Simulation summary

1. near-interfacial V_O defect with one S atom added, a-ZrO2 on a-Al2O3, 0.1 Å from interface 1 on the amorphous Al2O3 side: HISS (remark: one site in one model; shallow levels aren't counted; the passivant doesn't stay bonded at the defect; includes a wider rearrangement of the stack; a more oxidized form may be more stable) stable charge with the Fermi level at the VBM of amorphous ZrO2 6 e, stable charge with the Fermi level at the CBM of amorphous ZrO2 0.00 e
2. HfZrO4 (Pc), Sc on Hf's site next to Ta on Hf's site, polar orthorhombic phase, Hf and Zr in alternate (001) planes, charge +1, spin 1/2, about C1 symmetry, nucleus: O with 2 Hf at 2.04 to 2.22 Å and 1 Zr at 2.15 Å, 2.56 Å from the atom with the most spin: HSE net p spin on the atom (in its PAW sphere) 0.088 electrons
3. AuAl2 (Fm-3m), zirconium-on-aluminum substitution, rich limits from the elemental reference phases or the onset of spontaneous vacancy formation, neglecting secondary compound phases: RPBE on r2SCAN geometries (remark: not checked against measurements) solution energy (Au-rich, Zr from bulk Zr) -0.02 eV, solution energy (Al-rich, Zr from bulk Zr) 0.61 eV
4. HfSiO4 (I4_1/amd), aluminum-on-silicon substitution neighboring a nitrogen-on-oxygen substitution, charge +3, C1 symmetry, local vibrational mode: the only one, mainly a stretch of O-N: r²SCAN (remark: its lab check passed, but had no case like this) isotope shift of the harmonic wavenumber (¹⁵N in place of ¹⁴N at the defect's N) -32.6 cm-1, isotope shift of the harmonic wavenumber (¹⁸O in place of ¹⁶O at an O 1.17 Å from the defect's N) -46.2 cm-1
5. monoclinic Hf0.5Zr0.5O2, space group P21/c, with Mg on 6.25% and W on 6.25% of cation sites, fully relaxed Hf14Zr14Mg2W2O64 supercell, one special quasi-random structure: DFT-LDA (remark: not checked against measurements) theoretical band gap (counting any defect levels) 2.46 eV
6. restructured clean m-ZrO2(001) after substituting 2 F for each of 2.8 O atoms per nm², reaction O(surface) + 2 HF(g) → 2 F(surface) + H2O(g), 1.07 nm² surface cell: rev-vdW-DF2//r2SCAN+rVV10 (remark: not checked against measurements) mean reaction energy (from zero up to this coverage) -2.53 eV, mean reaction energy (from 0.9 per nm² up to this coverage) -2.38 eV
7. CH3C(CH2)NCCHN on the Co/Si-terminated (110) surface of CoSi2: rev-vdW-DF2 longest C-N bond length within the adsorbate 1.40 Å
8. alpha-Al2O3 (R-3c), molybdenum-on-aluminum substitution, charge 0, spin 3/2, about C3 symmetry, nucleus: Al with 6 O at 1.82 to 1.99 Å, 3.27 Å from the atom with the most spin, mean of 3 alike: r2SCAN on HSE06 geometries (remark: the sign means little, as η is near 1) quadrupole coupling eQVzz/h of ²⁷Al -2.84 MHz
9. Al8SbAs7 (F-43m), Re on Al's site, an ordered alloy, on the 16e site with 3 As + 1 Sb neighbours at a mean 2.49 Å, with the pure elements as reservoirs: HSE (remark: a hybrid suits this metal reservoir poorly; not checked against measurements) formation energy with Fermi level in mid gap 3.86 eV, most stable charge with Fermi level in mid gap 0.00 e, formation energy with Fermi level at valence band top (charge +2) 3.09 eV, formation energy with Fermi level at valence band top (charge +1) 3.21 eV, formation energy with Fermi level at valence band top (charge 0) 3.86 eV
10. In-Zn-O in the amorphous phase (In:Zn at. ratio 2:1), O atom (neighbours Zn at 1.94 Å (which has 4 O), In at 2.09 Å (6 O), In at 2.27 Å (6 O), In at 2.30 Å (6 O)), defect-free, melt-quenched sample 3: HSE06 ΔSCF on r2SCAN geometries (remark: not checked against measurements; a learned potential made the glass) core-level O 1s binding-energy shift (relative to its element's mean in the defect-free film) -0.12 eV
11. fluorinated monoclinic HfO2(-111) surface (18.3 F/nm²), surface Hf atom (bonded to 5 F and 3 O, and to N of the adsorbate; 1.6 Å below the adsorbate-free surface's top heavy atom) beside intact adsorbed N2H4, 0.76 nm⁻² coverage: PBEsol ΔSCF on r2SCAN+rVV10 geometries (remark: its lab check passed, but had no case like this; the surface is metastable, as it has a lower form; its calibration, in a metal, may not carry over; a bond of the surface opens; less sure for a transition metal in a compound) core-level Hf 4f7/2 binding energy (from the vacuum level of the adsorbate-free surface, calibrated to one measured line) 24.26 eV
12. amorphous InGaZnO4 with a low mass density of 4.75 g cm⁻³, In atom (neighbours O at 2.02, 2.11, 2.16 and 2.30 Å; H at 2.37 Å; nearest metal Zn at 2.80 Å; 2.32 Å from the defect) at an O vacancy holding one H (charge 0; as H on metal; the missing O was bonded to 3 In; nearest metals In at 2.2 Å, In at 2.3 Å, In at 2.4 Å, Zn at 3.2 Å and In at 3.7 Å): r²SCAN (remark: a learned potential made the glass; it may ionize in a larger cell; this form is never the stable one in HSE06) net s spin on the atom (in its PAW sphere) 0.015 electrons, net p spin on the atom (in its PAW sphere) 0.021 electrons, net d spin on the atom (in its PAW sphere) 0.016 electrons
13. α-AlF3 (11-20) surface, reaction AlBr3* → Al vacancy + AlBr3(g) at a top Al atom (originally bonded to 5 F), 1.39 nm² surface cell: ωB97M-V//r2SCAN+rVV10 (remark: not checked against measurements; a state may be metastable) desorption energy of the etch product 3.14 eV
14. pre-reaction complex of the gas-phase protolysis WO(NH2)2F2 + NH3 → WO(NH2)3F + HF, multiplicity = 1: ωB97X-D3(BJ) entropy at 298 K and 1 bar relative to the separated reactants -138.4 J/(mol K), total Hirshfeld charge on the first reactant's atoms -0.27 e
15. a 4-atom Sn cluster on Rh(111), lowest heaped or upright form: GGA-PBEsol shortest Sn-Sn distance within the cluster 2.93 Å, shortest distance to a surface Rh atom 2.52 Å, net Bader charge on the cluster 1.32 e, net Hirshfeld spin moment on the cluster 0.0 μB, adhesion energy against the free cluster frozen in this shape (positive if bound) 9.90 eV
16. periclase (MgO), fluorine-on-oxygen substitution neighboring a scandium-on-magnesium substitution, charge +1, spin 1/2, about C2v symmetry, nucleus: Sc with 5 O at 2.12 to 2.20 Å and 1 F at 2.26 Å, part of the defect and with the most spin: PBEsol on HSE06 geometries (remark: not checked against measurements; the sign means little, as η is near 1) quadrupole coupling eQVzz/h of ⁴⁵Sc -16.9 MHz
17. hydrogen-terminated silicon (110) surface with one H on each topmost atom, recoil ejection of H from the surface, cell 1.25 nm², 0 K, highest H in the slab (1 H-Si bond to the surface) recoiling with 4.133 eV at 50° from the outward normal, azimuth random and open, single trajectory: r2SCAN molecular dynamics magnetic moment within the H's atomic spheres (at 3.42 fs) 0.00 μB, magnetic moment within the H's atomic spheres (at 10.81 fs) 0.33 μB, magnetic moment within the H's atomic spheres (at 30.18 fs) 0.37 μB, magnetic moment within the H's atomic spheres (at 50.49 fs) 0.38 μB, magnetic moment within the H's atomic spheres (at 79.04 fs) 0.38 μB
18. periodic stack of TiO2 and ZrO2 (101) layers sharing one rutile lattice, 1/3 periodicity in cation planes, stress-free cell of Pc symmetry: DFT-LDA (remark: not checked against measurements) theoretical band gap 2.58 eV
19. HfAl2O5 (amorphous), one N2 molecule, at one cell's bottleneck, in a ring of 3 Al, 1 Hf and 4 O atoms, centred 1.99 Å from the nearest atom of the undisturbed glass, closest contact N to O 2.11 Å: r2SCAN on r2SCAN+rVV10 geometries (remark: not checked against measurements; a learned potential made the glass; bonds of the glass change; for the intact gas, which may also react with the glass; the gas is partly an ion, which semilocal DFT favours; a lower path may be missing) barrier to permeation (highest point of the easiest path through the glass, relative to the free gas) 4.97 eV, barrier to diffusion (highest point of the easiest path through the glass, relative to the lowest site) 3.87 eV
20. amorphous In-Ga oxide (In:Ga = 2:1), In atom (with a share of the trapped electrons; neighbours O at 2.07, 2.12 and 2.22 Å; nearest metal In at 2.86 Å; 3.28 Å from the defect) at interstitial H (charge -1; as a hydroxyl; nearest metals In at 2.6 Å, In at 2.6 Å, In at 2.8 Å, In at 2.9 Å and In at 3.3 Å): LAK on r2SCAN geometries (remark: such values missed their lab check, which had only other elements; a learned potential made the glass; metals trap two of the electrons, and in HSE06 such forms are almost never as stable as charge +1) quadrupole coupling C_Q of ¹¹⁵In 239 MHz, field-gradient asymmetry η 0.85
21. MoN (Pnma), interstitial sodium: optB86b-vdW on r2SCAN geometries (remark: not checked against measurements; the perfect host can distort, which makes this less sure; it pushes an atom of Mo off its site) solution energy (against bulk Na) 8.08 eV
22. aqueous cleavage of the Si-C bond of SiF3-CH2SiH3 (a cluster model of SiC or SiCO) by water (helped by ethylenediamine), associative pathway, 3 additional explicit waters, etchant concentration 1 mol/L: LC-ωPBE-D3(BJ)/SMD//B3LYP-D4 (remark: this method missed its lab check) Gibbs energy barrier at 25 °C (largest rise from the reactants or any minimum reached first) 141.9 kJ/mol, log10 of the Eyring rate per bond in s⁻¹ (25 °C, 1 mol/L of etchant) -12.1
23. NbI5 + SiH2Cl2 → Nb(SiHCl2)I4 + HI (silylation, gas phase): transition-state theory with Eckart tunneling on ωB97M-V//ωB97X-D3(BJ) (remark: not checked against measurements) log10 of the reaction probability per collision (100 °C, high-pressure limit) -19.0, log10 of the reaction probability per collision (200 °C, high-pressure limit) -16.3, log10 of the reaction probability per collision (300 °C, high-pressure limit) -14.5, log10 of the reaction probability per collision (400 °C, high-pressure limit) -13.3
24. *SiH(CH3)3 → *Si(CH3)3 + *H on N(CH3)2*-precovered Mo(110), 4.5 N(CH3)2* nm⁻², surface cell area 1.12 nm²: harmonic transition-state theory on rev-vdW-DF2 (remark: this method missed its lab check on clean surfaces' barriers; the layer rearranges into a higher form than its reference, and a lower one may exist; may be too fast, as any rise to the separated fragments isn't counted) log10 of the forward rate constant in s⁻¹ (200 °C) -3.1, log10 of the forward rate constant in s⁻¹ (300 °C) -0.8, log10 of the forward rate constant in s⁻¹ (400 °C) 0.9, log10 of the reaction probability per collision from the gas (300 °C, if the layer doesn't block it) -13.8